aqueous conversion of [Ni(C2H4N4)(OH)(H2O)4]⁺ (octahedral, triplet, ligand bound by 1 ring N, protonated at ring N) to [Ni(C2H3N4)(H2O)5]⁺ (octahedral, triplet, ligand bound by 1 ring N), balanced by liquid water; ligand, in any protonation state: 3-amino-1,2,4-triazole / PBE0-D3(BJ)/SMD//B3LYP-D4 with no outer waters (remark: not checked against measurements) / standard free energy change ΔG° at 25 °C: -2.2 kJ/mol
aqueous conversion of [Al(C3H3O4)(H2O)4]²⁺ (octahedral, singlet, ligand bound by 2 carboxyl O, protonated at carboxyl O) to [Al(C3H3O4)(H2O)5]²⁺ (octahedral, singlet, ligand bound by 1 carboxyl O, protonated at carboxyl O), balanced by liquid water; ligand, in any protonation state: malonate / r2SCAN-D4/SMD//B3LYP-D4 with no outer waters (remark: not checked against measurements) / standard free energy change ΔG° at 25 °C: -6.9 kJ/mol